Calculations on a (001)-oriented Fe2IrRh6 surface [C2/m, #12] (t_film = 12.9 Å) with DFT-PBEsol yield a computed bandgap energy of 0.00 eV.